First-principles data

With r2SCAN, we obtain for tetragonal TlHgF₂ [I4/mmm] a density of 9.27 g/cm³, an energy above competing phases of 15 meV/atom and a cohesive energy of 2.68 eV/atom.

With r2SCAN, we obtain for tetragonal NpPd₂Ge₂ [I4/mmm] a density of 10.55 g/cm³, an energy above competing phases of -19 meV/atom, a cohesive energy of 4.78 eV/atom and a states at Fermi level of 0.52 per eV per atom.

With PBEsol, we obtain for Ra3Ba2Zr3O11 [P4/mmm] a density of 7.42 g/cm³.

With r2SCAN, we obtain for grattarolaite (Fe₃O₃(PO₄)) a density of 4.07 g/cm³, an energy above competing phases of 5 meV/atom and a cohesive energy of 5.30 eV/atom. Experimentally, it has a density of 4.06 g/cm³ (single crystal, 298 K, X-ray diffraction).

With r²SCAN+U, we obtain for triclinic LiNiFe₂F₈ [P1̄] a density of 4.04 g/cm³ and an energy above competing phases of 9 meV/atom.

Calculations on orthorhombic NaLaAs₂ [Cmcm] with PBE yield a density of 4.91 g/cm³, an energy above competing phases of 187 meV/atom, a cohesive energy of 3.61 eV/atom and a states at Fermi level of 0.42 per eV per atom.

With r²SCAN+rVV10, we obtain for monoclinic AgRuF₇ [C2/c] a density of 4.30 g/cm³, an energy above competing phases of 42 meV/atom and a cohesive energy of 3.51 eV/atom.

Calculations on rhombohedral NbS₂ [R3m] with PBE yield a density of 3.92 g/cm³, an energy above competing phases of -14 meV/atom, a cohesive energy of 5.43 eV/atom and a states at Fermi level of 0.95 per eV per atom. In experiments on it, the density is 4.4 g/cm³ (rhombohedral, 298 K). In experiments on NbS2 (phase not stated), the cohesive energy is 5.68 eV per atom.

Calculations on tetragonal TcGaGe [I4mm] with r2SCAN yield a density of 9.29 g/cm³ and a cohesive energy of 4.58 eV/atom.

Calculations on orthorhombic KZrTiF₇ [Cmcm] with r2SCAN yield a density of 3.53 g/cm³, an energy above competing phases of 28 meV/atom and a cohesive energy of 5.38 eV/atom.

Calculations on hexagonal IrPt₂B₂ [P6₃/mmc] with r2SCAN yield a density of 16.59 g/cm³, an energy above competing phases of 68 meV/atom, a cohesive energy of 6.38 eV/atom and a states at Fermi level of 0.29 per eV per atom.

With r²SCAN+rVV10, we obtain for rhombohedral Cs₄BiSbCl₁₂ [R3̄m] a density of 3.76 g/cm³, an energy above competing phases of 36 meV/atom, a cohesive energy of 3.04 eV/atom and a states at Fermi level of 0.32 per eV per atom.

With r2SCAN, we obtain for monoclinic HgTa₂S₆ [C2/m] a density of 6.81 g/cm³, an energy above competing phases of 20 meV/atom and a cohesive energy of 4.64 eV/atom.

Calculations on orthorhombic LaHgAlTe₄ [I222] with r2SCAN yield a density of 6.41 g/cm³, an energy above competing phases of 72 meV/atom and a cohesive energy of 3.31 eV/atom.

With r²SCAN+rVV10, we obtain for Cs2Li2HfTe4 [C222] a density of 4.82 g/cm³, an energy above competing phases of -14 meV/atom and a cohesive energy of 3.61 eV/atom.

Calculations on trigonal Sr₂Ca [P3̄m1] with r²SCAN+rVV10 yield a density of 2.32 g/cm³, an energy above competing phases of 15 meV/atom, a cohesive energy of 2.02 eV/atom and a states at Fermi level of 0.88 per eV per atom.